Computed values

- α-quartz SiO₂, Ir-for-Si substitution, charge +2, spin 1/2, about C2 symmetry, nucleus: O with 2 Si at 1.59 to 1.64 Å, 3.36 Å from the atom with the most spin, mean of 2 alike: HSE06 principal component of A(¹⁷O) with the smallest absolute value 0.94 MHz, ¹⁷O A-tensor eigenvalue of intermediate magnitude 1.07 MHz, ¹⁷O principal hyperfine coupling constant (largest in magnitude) -3.17 MHz, A_iso^core(¹⁷O) 0.91 MHz